Simulation summary

GGA-PBEsol predicts that the (101) surface of Rh5Cu [P4/mmm] (5.2 Å film) has a near-Fermi-level density of states (DOS, window half-width ≈ 0.2 eV) of 1.842 states/eV per atom.